| Compound | Case | Theory | Remark | Result |
|---|---|---|---|---|
| a 4-layer stack of MoSe2 in AbA BcB AbA BcB stacking | sites lettered from the bottom, anions in capitals | optB86b-vdW | not checked against measurements | atom-averaged electrostatic potential of layer 2 minus that of layer 1 (counting from the bottom) -39.5 mV; atom-averaged electrostatic potential of layer 3 minus that of layer 2 (counting from the bottom) 47.5 mV; atom-averaged electrostatic potential of layer 4 minus that of layer 3 (counting from the bottom) -58.0 mV |
| a 5-layer stack of BN in Ab Bc Ca Bc Ca stacking | sites lettered from the bottom, anions in capitals | HSE06 on r2SCAN+rVV10 geometries | not checked against measurements | atom-averaged electrostatic potential of layer 2 minus that of layer 1 (counting from the bottom) 133.7 mV; atom-averaged electrostatic potential of layer 3 minus that of layer 2 (counting from the bottom) 114.9 mV; atom-averaged electrostatic potential of layer 4 minus that of layer 3 (counting from the bottom) -111.6 mV; atom-averaged electrostatic potential of layer 5 minus that of layer 4 (counting from the bottom) 88.1 mV |
| a 5-layer stack of WS2 in AbA BcB CbC BcB CbC stacking | sites lettered from the bottom, anions in capitals | rev-vdW-DF2 with spin-orbit coupling | not checked against measurements | atom-averaged electrostatic potential of layer 2 minus that of layer 1 (counting from the bottom) -51.9 mV; atom-averaged electrostatic potential of layer 3 minus that of layer 2 (counting from the bottom) -0.9 mV; atom-averaged electrostatic potential of layer 4 minus that of layer 3 (counting from the bottom) -0.1 mV; atom-averaged electrostatic potential of layer 5 minus that of layer 4 (counting from the bottom) -8.1 mV |
| a 5-layer stack of MoS2 in AbA CaC AbA BcB CbC stacking | sites lettered from the bottom, anions in capitals | rev-vdW-DF2 with spin-orbit coupling | not checked against measurements | atom-averaged electrostatic potential of layer 2 minus that of layer 1 (counting from the bottom) 70.0 mV; atom-averaged electrostatic potential of layer 3 minus that of layer 2 (counting from the bottom) -61.7 mV; atom-averaged electrostatic potential of layer 4 minus that of layer 3 (counting from the bottom) -63.3 mV; atom-averaged electrostatic potential of layer 5 minus that of layer 4 (counting from the bottom) -10.3 mV |
| 5-layer stack of WSe2 in AbA BcB CaC BcB CbC stacking | bottom-up stacking notation, uppercase anions | r2SCAN+rVV10 | not checked against measurements | atom-averaged electrostatic potential of layer 2 minus that of layer 1 (counting from the bottom) -40.1 mV; interlayer charge transfer (electrons moving from layer 1 up to layer 2) 1.34 ×10¹² cm⁻²; atom-averaged electrostatic potential of layer 3 minus that of layer 2 (counting from the bottom) -47.1 mV; interlayer charge transfer (electrons moving from layer 2 up to layer 3) 1.45 ×10¹² cm⁻²; atom-averaged electrostatic potential of layer 4 minus that of layer 3 (counting from the bottom) 46.4 mV; interlayer charge transfer (electrons moving from layer 3 up to layer 4) -1.46 ×10¹² cm⁻² |
| 7-layer stack of H-MoTe2 in AbA BcB CaC AbA BcB CaC AbA stacking | bottom-up stacking notation, uppercase anions | optB86b-vdW | not checked against measurements | atom-averaged electrostatic potential of layer 2 minus that of layer 1 (counting from the bottom) -46.8 mV; atom-averaged electrostatic potential of layer 3 minus that of layer 2 (counting from the bottom) -57.0 mV; atom-averaged electrostatic potential of layer 4 minus that of layer 3 (counting from the bottom) -57.0 mV; atom-averaged electrostatic potential of layer 5 minus that of layer 4 (counting from the bottom) -57.0 mV; atom-averaged electrostatic potential of layer 6 minus that of layer 5 (counting from the bottom) -57.1 mV; atom-averaged electrostatic potential of layer 7 minus that of layer 6 (counting from the bottom) -63.7 mV |